Compound, Symmetry, System, Theory, Result
lithium cadmium tin sulfide Li₂CdSnS₄, C2/m, "(001) face, atoms: as cut", r²SCAN+rVV10, semilocal ionization energy 5.91 eV; electron affinity (semilocal DFT) 3.84 eV
LiCs₂Ge₃As, P2₁3, -, evGW0, calculated band gap 2.89 eV